According to DD-PBE0 on HSE06 geometries, N on O's site next to Sc on Hf's site in HfO2 (Pca21) (charge +1, spin 1/2, on the O site with 3 Hf at a mean 2.10 Å, about C1 symmetry, nucleus: Hf with 7 O at 2.09 to 2.29 Å, 3.08 Å from the atom with the most spin) (remark: the electron may be partly the host's own) has a Voronoi atomic spin population ρ of 0.009 electrons.

At the r²SCAN on HSE06 geometries level, the C_{Si}–Al_{Si} center in 4H-carborundum (4H polytype, charge 0, spin 1/2, on the quasi-cubic site of Si and the quasi-cubic site of Si, about C1 symmetry, nucleus: Si with 4 C at 1.86 to 1.94 Å, 1.94 Å from the atom with the most spin) shows a Voronoi atomic spin population ρ of 0.001 electrons.

At the HSE06 level, Pt on Si's site next to interstitial Li in diamond cubic Si (Fd-3m) (charge -1, spin 1, about Cs symmetry, nucleus: Pt with 4 Si at 2.32 to 2.35 Å and 1 Li at 2.45 Å, part of the defect and with the most spin) (remark: the ground state is unsure; sensitive to the k-mesh) shows a Voronoi atomic spin population ρ of 0.501 electrons, a s-projected spin magnetization within the atom's PAW sphere of 0.003 electrons, a p-orbital spin population in the atom's PAW sphere of 0.048 electrons and a d-projected spin magnetization within the atom's PAW sphere of 0.194 electrons.

According to r²SCAN on HSE06 geometries, the Ti_{Hf}–La_{Hf} center in ordered Hf₀.₅Zr₀.₅O₂ (#7) (polar orthorhombic phase, Hf and Zr in alternate (001) planes, charge 0, spin 1/2, about C1 symmetry, nucleus: Ti with 7 O at 1.86 to 2.40 Å, part of the defect, 2.16 Å from the atom with the most spin) (remark: a lower, rearranged state exists) has a Voronoi atomic spin population ρ of -0.030 electrons.